1. Zr5InPb3 (space group P63/mcm), Sn substituting for In, 1 in 4: LDA (remark: doubtful: it includes the strain energy of another functional's geometry) substitution energy E_sub -0.50 eV
2. Sr2CuO3 (space group Immm), Se substituting for O (next to 2 Cu), 1 in 15: PBEsol substitution energy E_sub 3.89 eV
3. ilmenite-type magnesium titanate, Pd substituting for Mg (PdMg), substituted fraction x = 1/8: r2SCAN+D3(BJ) substitution energy E_sub 6.29 eV
4. ilmenite-type nickel(II) titanate, Ga substituting for Ti (GaTi), substituted fraction x = 1/8: GAM (remark: not the ground state; doubtful: it includes the strain energy of another functional's geometry) substitution energy E_sub 4.16 eV